ScAlCO (P6_3mc) was studied in G0W0@r2SCAN, where its calculated lowest direct G₀W₀ quasiparticle gap including SOC equals 3.76 eV and its calculated G₀W₀+SOC gap difference Eg(direct) − Eg(fundamental) equals 1.19 eV. Mg3TeO6 (magnesium orthotellurate) (R-3) was studied in G0W0@r2SCAN (with r2SCAN's spin-orbit coupling added), where its calculated lowest direct G₀W₀ quasiparticle gap including SOC equals 6.72 eV and its calculated G₀W₀+SOC gap difference Eg(direct) − Eg(fundamental) equals 0.23 eV. Within G0W0@r2SCAN (with r2SCAN's spin-orbit coupling added), ZrSnO3 (R-3) is found to have a calculated lowest direct G₀W₀ quasiparticle gap including SOC of 4.87 eV and a calculated G₀W₀+SOC gap difference Eg(direct) − Eg(fundamental) of 0.99 eV. Within G0W0@r2SCAN, LiCl (P63mc) is found to have a calculated lowest direct G₀W₀ quasiparticle gap including SOC of 9.42 eV and a calculated G₀W₀+SOC gap difference Eg(direct) − Eg(fundamental) of 0.00 eV. Within G0W0@r2SCAN (with r2SCAN's spin-orbit coupling added), B1 strontia is found to have a calculated lowest direct G₀W₀ quasiparticle gap including SOC of 5.71 eV and a calculated G₀W₀+SOC gap difference Eg(direct) − Eg(fundamental) of 0.11 eV. Within G0W0@r2SCAN (with r2SCAN's spin-orbit coupling added), Ca4BiBr5 (C2/m) is found to have a calculated lowest direct G₀W₀ quasiparticle gap including SOC of 2.50 eV and a calculated G₀W₀+SOC gap difference Eg(direct) − Eg(fundamental) of 0.00 eV. Within G0W0@r2SCAN (with r2SCAN's spin-orbit coupling added), scheelite-type zirconium germanate is found to have a calculated lowest direct G₀W₀ quasiparticle gap including SOC of 6.48 eV and a calculated G₀W₀+SOC gap difference Eg(direct) − Eg(fundamental) of 0.15 eV. Within G0W0@r2SCAN (with r2SCAN's spin-orbit coupling added), Ge2Te3 (P-1) is found to have a calculated lowest direct G₀W₀ quasiparticle gap including SOC of 1.67 eV and a calculated G₀W₀+SOC gap difference Eg(direct) − Eg(fundamental) of 0.18 eV. Sr2Nb2O7 (strontium pyroniobate) (P-1) was studied in G0W0@r2SCAN (with r2SCAN's spin-orbit coupling added), where its calculated lowest direct G₀W₀ quasiparticle gap including SOC equals 5.63 eV and its calculated G₀W₀+SOC gap difference Eg(direct) − Eg(fundamental) equals 0.00 eV. half-Heusler zirconium nickel tin was studied in G0W0@r2SCAN (with r2SCAN's spin-orbit coupling added), where its calculated lowest direct G₀W₀ quasiparticle gap including SOC equals 1.51 eV and its calculated G₀W₀+SOC gap difference Eg(direct) − Eg(fundamental) equals 0.48 eV. Al(NO3)3·6H2O (C2/c) was studied in G0W0@r2SCAN, where its calculated lowest direct G₀W₀ quasiparticle gap including SOC equals 8.42 eV and its calculated G₀W₀+SOC gap difference Eg(direct) − Eg(fundamental) equals 0.00 eV. GaAlI4 (Pnna) was studied in G0W0@r2SCAN (with r2SCAN's spin-orbit coupling added), where its calculated lowest direct G₀W₀ quasiparticle gap including SOC equals 5.25 eV and its calculated G₀W₀+SOC gap difference Eg(direct) − Eg(fundamental) equals 0.00 eV.